Calculations on the reaction [C5H7O2]* + Hf(MeCp)2Me2 → Me* + [C5H7O2]Hf(MeCp)2Me* (Hf(MeCp)2Me2 = dimethylbis(methylcyclopentadienyl)hafnium) at a full inhibitor layer of acetylacetone (enol) (bound by Hacac + OH* → C5H7O2* + H2O; 3.3 per nm²), less one molecule per cell, on amorphous HfO₂ with 6.7 OH/nm² (supercell area of 1.19 nm²) with r2SCAN+rVV10 (remark: not checked against measurements; one patch of a glass that a learned potential made) yield an E(adsorbed products) − E(separated reactants) of 0.39 eV.